Simulation summary

4H-silicon carbide (P63mc, hexagonal), O interstitial defect, net spin 1 μB at charge -1 and 0 μB at charge -2, in a metastable form at charge -1; r2SCAN (remark: one charge is never the lowest (negative U); from an extrapolated curve; such barriers missed their lab check, and real ones can be far lower); classical hole trapping barrier from configuration-coordinate potential energy curves, defect charge -2 before capture: 0.02 eV
low quartz (silica), H–Ge complex (H_i–Ge_Si), net spin 1 μB at charge 0 and 0 μB at charge -1; DD-r²SCAN (remark: it has rearranged away from the named sites; one charge is never the lowest (negative U); such barriers missed their lab check, and real ones can be far lower); electron capture barrier E_b (classical, CCD, initial charge state q = 0): 1.73 eV; Marcus activation energy for electron capture by the defect in charge state 0: 0.72 eV
diamond cubic Si (Fd-3m), Au on Si's site next to interstitial Cr, net spin 2 μB at charge +1 and 3 μB at charge 0; DD-r²SCAN (remark: may be a broken-symmetry spin state; from an extrapolated curve; such barriers missed their lab check, and real ones can be far lower); electron capture barrier E_b (classical, CCD, initial charge state q = +1): 2.03 eV
monoclinic ZrO2 (P21/c), Se on O's site, on the O site with 4 Zr neighbours at a mean 2.21 Å, net spin 0 μB at charge +4 and 1 μB at charge +3, in a metastable form at charge +3; r2SCAN (remark: it has rearranged away from the named sites; one charge is never the lowest (negative U); the carrier changes its orbital on the way; the host also self-traps holes; such barriers missed their lab check, and real ones can be far lower); classical hole trapping barrier from configuration-coordinate potential energy curves, defect charge +3 before capture: 0.00 eV; activation barrier for capture of a hole at charge +3, Marcus model: 0.00 eV
aluminum nitride, Au dopant on an Al site, net spin 2 μB at charge 0 and 1 μB at charge -1; r2SCAN (remark: from an extrapolated curve; such barriers missed their lab check, and real ones can be far lower); classical hole trapping barrier from configuration-coordinate potential energy curves, defect charge -1 before capture: 0.66 eV
bixbyite In2O3 (Ia-3), Mo on In's site next to a vacancy of In, on the In site with 6 O neighbours at a mean 2.19 Å and the In site with 6 O neighbours at a mean 2.19 Å, net spin 1 μB at charge +3 and 0 μB at charge +2; r2SCAN (remark: one charge is never the lowest (negative U); a lower electronic state was found; such barriers missed their lab check, and real ones can be far lower); electron capture barrier E_b (classical, CCD, initial charge state q = +3): 0.00 eV
monoclinic hafnium oxide (P21/c, monoclinic), vacancy–W complex (V_O–W_Hf), on the O site with 3 Hf neighbours at a mean 2.08 Å, net spin 1 μB at charge +3 and 2 μB at charge +2; HISS (remark: the spin is unsure; the pair isn't bound at some charges; the host also self-traps holes; such barriers missed their lab check, and real ones can be far lower); classical hole trapping barrier from configuration-coordinate potential energy curves, defect charge +2 before capture: 1.08 eV; activation barrier for capture of a hole at charge +2, Marcus model: 1.01 eV
HfZrO4 (Pc), W on Hf's site next to interstitial H, net spin 1 μB at charge -2 and 0 μB at charge -3, in a metastable form at charge -3; HSE06 (remark: such barriers missed their lab check, and real ones can be far lower); electron capture barrier E_b (classical, CCD, initial charge state q = -2): 0.06 eV; Marcus activation energy for electron capture by the defect in charge state -2: 0.06 eV
beta-Ga2O3 (C2/m), C on O's site next to a vacancy of O, on the O site with 3 Ga neighbours at a mean 1.91 Å and the O site with 4 Ga neighbours at a mean 2.01 Å, net spin 1 μB at charge -1 and 0 μB at charge -2, in a metastable form at charge -2; r2SCAN (remark: one charge is never the lowest (negative U); such barriers missed their lab check, and real ones can be far lower); electron capture barrier E_b (classical, CCD, initial charge state q = -1): 0.23 eV; Marcus activation energy for electron capture by the defect in charge state -1: 0.22 eV
gallium nitride, K dopant on a Ga site, net spin 1 μB at charge +1 and 2 μB at charge 0; DD-r²SCAN (remark: the spin is unsure; may be a broken-symmetry spin state; the carrier's state changes on the way, so the curve is extrapolated; from an extrapolated curve; such barriers missed their lab check, and real ones can be far lower); electron capture barrier E_b (classical, CCD, initial charge state q = +1): 1.63 eV
zinc oxide, P dopant on an O site, net spin 0 μB at charge +5 and 1 μB at charge +4, in a metastable form at charge +5; HISS (remark: it has rearranged away from the named sites; the same atoms are lower as another defect; one charge is never the lowest (negative U); an unsure charge correction; such barriers missed their lab check, and real ones can be far lower); classical hole trapping barrier from configuration-coordinate potential energy curves, defect charge +4 before capture: 0.09 eV
rutile TiO2 (P42/mnm), Ga on Ti's site, net spin 1 μB at charge 0 and 0 μB at charge -1; HSE06 (remark: depends on the cell's size; such barriers missed their lab check, and real ones can be far lower); electron capture barrier E_b (classical, CCD, initial charge state q = 0): 0.72 eV
rutile germanium dioxide (P42/mnm, tetragonal), Co dopant on a Ge site, net spin 2 μB at charge -1 and 3 μB at charge -2, in a metastable form at charge -1; DD-r²SCAN (remark: a lower electronic state was found; such barriers missed their lab check, and real ones can be far lower); electron capture barrier E_b (classical, CCD, initial charge state q = -1): 0.13 eV; Marcus activation energy for electron capture by the defect in charge state -1: 0.16 eV; activation barrier for capture of a hole at charge -2, Marcus model: 0.76 eV